Task: estimate the HSE06 result for Ga₃Al₂P₂Sb₃ (Cm).
Answer: calculated minimum direct band gap 1.345 eV

Q: What does GGA-PBEsol give for BaMnAs₂O₈ (C2/m) (remark: not the ground state)?
A: The B0 is 64 GPa.

Q: What does GGA-PBEsol give for cobalt on the nickel site (site 1 of 4) in Mn₂Fe₅Ni₇ (P4/mmm) (14.3% Co)?
A: The lattice parameter a is 2.450 Å, the unit cell dimension c is 24.74 Å, the average nearest-neighbor distance at the 12-coordinate dopant site is 2.436 Å and the change in cell volume per atom is -0.693 %.

Q: What does HISS give for a (11-20) thin film of ScMoC₂ (about 8 Å thick (on the ordered crystal's own axes))?
A: The WF is 3.7 eV.

Task: estimate the HISS result for neutral scandium on the nickel site (11-fold site) in YSc₃Ni₄ (R-3m) (32-atom cell).
Answer: mean density of states in a window of roughly ±0.4 eV centred on EF 0.519 states/eV per atom

Q: What does PET-OMAD-S (machine-learned potential) give for Cd substituting for Mg in MgLa2Y (C2/m) (1 in 8)?
A: The energy of substitution is -0.9 eV.

Task: estimate the r²SCAN result for In₃GaPSb₃ (R3m).
Answer: mean density of states in a window of roughly ±0.2 eV centred on EF 0.030 states/eV per atom

Task: estimate the GGA-PBEsol result for Co2Sb3 (R-3c) (remark: doubtful: the average over energy may be far from the value at the Fermi level itself, and can even change the other way).
Answer: mean density of states in a window of roughly ±0.4 eV centred on EF 0.681 states/eV per atom

Task: estimate the LDA result for Zr3N2 (R3m).
Answer: mean density of states in a window of roughly ±0.2 eV centred on EF 0.745 states/eV per atom

Q: What does r²SCAN+rVV10 give for HfTa2Co4Ge2Si2 (Immm)?
A: The mean density of states in a window of roughly ±0.4 eV centred on EF is 0.487 states/eV per atom.

Task: estimate the LDA result for a (001) thin film of La₂Au₄Ag₃ (about 7 Å thick (on the ordered crystal's own axes), with Pt for the outermost Au).
Answer: WF 4.2 eV

Task: estimate the EAM (force field) result for Ti₄Al₃ (P6₃/m) (remark: without LO-TO splitting).
Answer: ω_max(Γ) 281 cm⁻¹

Task: estimate the GGA-PBEsol result for a neutral Hf vacancy in Hf2Zr2C3O (R-3m) (32-atom cell, from the pure elements).
Answer: defect formation enthalpy ΔHf 7.7 eV

Task: estimate the GGA-PBEsol result for thallium on the cadmium site (site 4 of 4) in Cd₄Zn₄SSe₇ (Pm) (1 in 8).
Answer: energy of substitution 1.4 eV

Q: What does r²SCAN+SOC give for Sc₈CdGa₂₃ (P4/mmm)?
A: The mean density of states in a window of roughly ±0.4 eV centred on EF is 0.318 states/eV per atom.

Task: estimate the SCAN result for Zr3Pd4Sb4 (I-42m) (remark: doubtful: it includes the strain energy of another functional's geometry).
Answer: ΔHf -0.9 eV/atom

Q: What does GGA-PBEsol give for erbium on the uranium site (site 1 of 3) in β-triuranium octoxide (1 in 12)?
A: The energy of substitution is 0.1 eV.

Task: estimate the r²SCAN result for the (100) face of Rb₂N₃I (P4/mbm) (9.3 Å film).
Answer: ionization potential (IP) 5.4 eV

Task: estimate the r²SCAN+D3(BJ) result for In3GaSe2S2 (Cm).
Answer: volume per atom 25 Å^3/atom

Task: estimate the GGA-PBEsol result for arsenic on the sulfur site (site 3 of 4) in Ti₂Sn₂S₅Se₃ (Cm) (1 in 10).
Answer: mean density of states in a window of roughly ±0.4 eV centred on EF 0.349 states/eV per atom

Task: estimate the r²SCAN+rVV10 result for Se substituting for S (site 2 of 3) in a sheet of W2S3Te (4.17% Se) (remark: doubtful).
Answer: CBM depth below vacuum 4.3 eV

Task: estimate the r²SCAN+D3(BJ)-ATM result for the (10-10) face of MoVC₂ (P-3m1) (5.0 Å film).
Answer: WF 4.4 eV

Task: estimate the r²SCAN result for manganese on the cobalt site (site 3 of 3) in Co₅CuAl₆ (Cmmm) (5% Mn).
Answer: mean density of states in a window of roughly ±0.4 eV centred on EF 0.400 states/eV per atom, spin polarization P close to the Fermi level 17.82 % and maximum site-projected spin moment 2.896 μB

Q: What does GGA-PBEsol give for the (110) face of AuAgIn (I4mm) (15.2 Å film)?
A: The mean density of states in a window of roughly ±0.2 eV centred on EF is 0.276 states/eV per atom.